Calculated properties

| compound | space group | functional | result |
|---|---|---|---|
| Ba3Ir4Ge4 | I-43m | GGA-PBEsol | ρph(300 K) along the most conductive axis 68.47 μΩ cm; resistivity anisotropy ρ_max/ρ_min 1.00; phonon-limited electrical resistivity at 77 K from the Ziman formula 13.06 μΩ cm; relative temperature coefficient of the electron-phonon resistivity, d(ln ρ)/dT, at 300 K 0.35 % per K; electron mean free time in the Drude model at 300 K 8.1 fs; ħω_p (PBEsol) 2.98 eV |
| Cu2SrSi | #166 | r²SCAN | ρph(300 K) along the most conductive axis 10.64 μΩ cm; resistivity anisotropy ρ_max/ρ_min 3.60; electrical resistivity due to phonon scattering at 77 K, calculated with Ziman's formula and the r2SCAN functional 2.44 μΩ cm; phonon-limited temperature coefficient of resistivity α (r2SCAN, 300 K) 0.359 % per K; electron transport lifetime τtr at 300 K (Drude model, r2SCAN) 13.3 fs; ħω_p (r²SCAN) 5.13 eV |
| Ti2W3Ni | P4/mmm | GGA-PBEsol | ρph(300 K) along the most conductive axis 17.29 μΩ cm; resistivity anisotropy ρ_max/ρ_min 1.32; phonon-limited electrical resistivity at 77 K from the Ziman formula 3.03 μΩ cm; relative temperature coefficient of the electron-phonon resistivity, d(ln ρ)/dT, at 300 K 0.36 % per K; electron mean free time in the Drude model at 300 K 10.1 fs; ħω_p (PBEsol) 5.07 eV |
| Ni2LaP2 | #139 | GGA-PBEsol | ρph(300 K) along the most conductive axis 17.49 μΩ cm; resistivity anisotropy ρ_max/ρ_min 1.64; resistivity of a square wire of width 8 nm at 300 K 30.8 μΩ cm |